crystal & space group & system & method & remark & substitution energy E$_{sub}$ [eV] \\
\hline
Pt3PdSi4 & Pm & Ge substituting for Si (site 3 of 4), 1 in 16 & PET-OMat-S (machine-learned potential) & - & 0.39 \\
GeSi3O8 & C2 & Sb substituting for Si (site 1 of 2), 1 in 12 & r²SCAN & - & 6.85 \\
Ge1 Si5 & Imm2 & P dopant on a Si site ($\mathrm{P_{Si}}$) (next to 2 Ge and 2 Si), 1 of 25 replaced & PET-OMat-S (machine-learned potential) & - & 0.12 \\
Sc3InN4 & I4/mmm & Pb substituting for In, 1 in 4 & PET-OMat-S (machine-learned potential) & - & 2.15 \\
rhombohedral LaAlO3 & R-3c & Ge substituting for Al, 1 in 8 & GGA-PBEsol & - & 6.10 \\
Al2 Th1 & Fd$\bar{3}$m & Zn dopant on an Al site ($\mathrm{Zn_{Al}}$), 1 of 16 replaced & r²SCAN & - & 0.30 \\
Nb1 S2 Se2 Ta1 & P3m1 & As dopant on a S site ($\mathrm{As_{S}}$) (next to 3 Ta), 1 of 8 replaced & vdW-DF2 & doubtful: it includes the strain energy of another functional's geometry & 2.20 \\
rock-salt PbS & - & P dopant on a S site ($\mathrm{P_{S}}$), 1 of 16 replaced & PET-OMAD-S (machine-learned potential) & - & 1.51 \\
Si2GeSn & R3m & B substituting for Si (next to 1 Ge and 3 Sn), 1 in 14 & LDA & - & 0.67 \\
Mo1 Se4 W1 & C2/m & vanadium dopant on a Mo site, 1 of 4 replaced & MACE-MPA-0+D3(BJ) (machine-learned potential) & - & 0.20 \\
Ca1 Cu1 P1 & P6$_{3}$/mmc & Pb dopant on a Cu site ($\mathrm{Pb_{Cu}}$), 1 of 8 replaced & r²SCAN & - & 2.83 \\
2H-MoTe$_{2}$ & P6$_{3}$/mmc & Cl dopant on a Te site ($\mathrm{Cl_{Te}}$), 1 of 16 replaced & revTPSS & doubtful: it includes the strain energy of another functional's geometry & 0.19 \\
BaSrTi2O6 & Pm & As substituting for O (site 4 of 4), 1 in 18 & GGA-PBE & doubtful: it includes the strain energy of another functional's geometry & 7.39 \\
Al1 In4 Sb5 & Cm & Pb dopant on an In site ($\mathrm{Pb_{In}}$) (site 1 of 4), 1 of 12 replaced & r²SCAN & doubtful & 0.96 \\
Ba1 O3 Ti1 & Amm2 & Na dopant on a Ba site ($\mathrm{Na_{Ba}}$), biaxial ε$_{∥}$ = +1% on (001), doping level 1/6 & PET-OMAD-S (machine-learned potential) & - & 3.74 \\
Ga1 In3 N4 & P$\bar{4}$3m & Pb dopant on an In site ($\mathrm{Pb_{In}}$), 1 of 12 replaced & PET-MAD-S 1.6 (machine-learned potential) & - & 1.61 \\
Ge2 Se1 Sn1 Te2 & P3m1 & Br dopant on a Se site ($\mathrm{Br_{Se}}$), 1 of 4 replaced & r²SCAN+rVV10 & doubtful: it includes the strain energy of another functional's geometry & 0.50 \\
cotunnite-type BaH$_{2}$ & - & Y dopant on a Ba site ($\mathrm{Y_{Ba}}$), 1 of 8 replaced & GGA-PBEsol & - & 0.38 \\
Nb1 O6 Sr2 Ti1 & I4/m & La dopant on a Sr site ($\mathrm{La_{Sr}}$), 1 of 6 replaced & GGA-PBEsol & - & -0.17 \\
C1 Si1 & Imm2 & B dopant on a C site ($\mathrm{B_{C}}$), biaxial ε$_{∥}$ = +2.25% on (110), doping level 1/16 & PBE+D3 & doubtful: it includes the strain energy of another functional's geometry & 1.95 \\
VTaNbC3 & P3m1 & Zr substituting for Nb, 1 in 4 & GGA-PBEsol & doubtful: the cells may differ in a second way, such as a distortion that only some of them made, so their differences needn't come from the stated change & -0.64 \\
antifluorite Li2Se & Fm-3m & I substituting for Se, 1 in 16 & MS2 & doubtful: it includes the strain energy of another functional's geometry & 2.58 \\
As2 Ga1 In3 P2 & P1 & Pb dopant on an In site ($\mathrm{Pb_{In}}$) (site 2 of 3), 1 of 12 replaced & GGA-PBE & doubtful & 1.19 \\
BiSbTe2 & P3m1 & As substituting for Sb (site 1 of 3), 1 in 9 & PBE+D3 & doubtful & 0.11 \\
In6 P1 Sb5 & Pm & Sn dopant on a Sb site ($\mathrm{Sn_{Sb}}$) (site 4 of 5), 1 of 10 replaced & GGA-PBEsol & - & 0.62 \\
Si4 Ta1 Ti1 & C2 & Al dopant on a Si site ($\mathrm{Al_{Si}}$) (site 4 of 4), 1 of 20 replaced & GGA-PBE & - & -0.29 \\
S2 Se2 Ta1 W1 & P3m1 & Nb dopant on a Ta site ($\mathrm{Nb_{Ta}}$) (next to 3 S and 3 Se), 1 of 6 replaced & optB88-vdW & doubtful: it includes the strain energy of another functional's geometry & 0.06 \\
Mo1 S1 Se1 & P$\bar{6}$m2 & Sb dopant on a Se site ($\mathrm{Sb_{Se}}$) (site 2 of 2), 1 of 12 replaced & PET-MAD-S 1.6+D3(BJ) (machine-learned potential) & - & 1.49 \\
Hf1 O8 Ti2 W1 & Pmm2 & vanadium dopant on a Ti site (site 1 of 2), 1 of 4 replaced & WC & doubtful: it includes the strain energy of another functional's geometry & 2.93 \\
NbReSi & P31m & Sb substituting for Si (6-fold site), 1 in 9 & optB88-vdW & doubtful: it includes the strain energy of another functional's geometry & 3.08 \\
Ge7 Si3 & Cm & B dopant on a Si site ($\mathrm{B_{Si}}$) (site 3 of 3), 1 of 9 replaced & PET-OMAD-S (machine-learned potential) & - & 0.69 \\
Ni3 Pb1 S2 Sn1 & R$\bar{3}$m & Ga dopant on a Pb site ($\mathrm{Ga_{Pb}}$), 1 of 4 replaced & PET-OMAD-S (machine-learned potential) & - & -0.35 \\